First-principles data

ordered Ca0.25Sr0.75S (space group P4/mmm) by r²SCAN -> computed band-gap energy 2.88 eV
TiMo3S4Te4 (space group P3m1), under uniaxial strain of +1% in the [11-20] direction, other dimensions fixed by r²SCAN+D3(BJ) -> mean NN distance 2.546 Å, shortest S–neighbor distance in the first coordination shell 2.376 Å, longest S–X distance (X = first-shell neighbor) 2.466 Å
ordered Al0.25Ga0.75P0.5Sb0.5 (space group C2), (100) biaxial strain, ε = -2% by PBEsol (remark: doubtful) -> orientationally averaged electronic relative permittivity εr,∞ 13.06, n∞ (orientational average) 3.614
ZrIrP (space group F-43m) by r²SCAN -> ΔEf -1.09 eV atom⁻¹
ordered In0.25Ga0.75P (space group Amm2) by r²SCAN -> volume 21.6 A^3/atom
Ba2SrWO6 (space group Fm-3m) by HSE06 -> ΔEf -2.76 eV atom⁻¹
Ca2MgPd2 (space group Immm), +1.6% biaxial strain in the (001) plane by r²SCAN+D3(BJ)-ATM -> volume 22.7 A^3/atom
ZnInAsSe (space group R3m) by PBEsol -> minimum optical phonon frequency ω_min at the Γ point (imaginary modes negative) 44.79 1/cm, average κL at 300 K 9.702 W/(m·K), in-plane (⊥ c) lattice thermal conductivity at 300 K 9.233 W/(m·K), κL along the c axis at 300 K 10.64 W/(m·K), average lattice thermal conductivity of the isotopically pure crystal at 300 K 9.838 W/(m·K)
MoCu4Al (space group Cmmm) by rev-vdW-DF2 -> computed band-gap energy 0.00 eV
ordered Mg0.5Hg0.5BeTe2 (space group P-42m) by SCAN+rVV10 -> volume 27.5 A^3/atom
IrAgCu2 (space group P4/mmm), under 5 GPa pressure by HSE06 (remark: without LO-TO splitting) -> top zone-centre optical mode 231 1/cm
chalcopyrite CdGeP2 (space group I-42d), +0.5% biaxial strain in the (001) plane by PBE0 -> computed band-gap energy 2.29 eV; vs measured: unstrained CdGeP2 (I-42d): band gap 1.8 eV
MoSi2C3 (space group Imm2) by PBEsol -> ΔEf 0.24 eV atom⁻¹
CaSnTe2 (space group R-3m) by PET-OMat-S (machine-learned potential) -> volume 33.3 A^3/atom
ordered Ge0.8Sn0.2 (space group C2/m) by rev-vdW-DF2 (remark: doubtful: it includes the strain energy of another functional's geometry) -> ΔEf 0.03 eV atom⁻¹
Ga3B4P7 (space group I-4m2), under 3 GPa pressure by LDA -> volume 14.3 A^3/atom